Calculations on Mg at one Si site 2.7 Å deep in the Si-terminated hexagonal MoSi₂(101̄1) slab with rev-vdW-DF2 yield a Δz of Mg from the topmost clean-surface atoms (positive outward) of -2.72 Å, a Mg off-centering distance of 0.03 Å, a d_min(Mg–Si) of 2.60 Å, a d_min(Mg–Mo) of 2.64 Å, a Mg Bader charge of 1.48 e and a maximum host-atom displacement Δr_max of 0.13 Å.
Calculations on substitutional Mg at a top-layer Si site of Ni/Si-terminated NiSi(010) (cell edges b₀ < a₀ < c₀) with rev-vdW-DF2 yield a Δz of Mg from the topmost clean-surface atoms (positive outward) of 0.42 Å, a Mg off-centering distance of 0.57 Å, a d_min(Mg–Ni) of 2.58 Å, a d_min(Mg–Si) of 2.90 Å, a Mg Bader charge of 1.35 e and a maximum host-atom displacement Δr_max of 0.14 Å.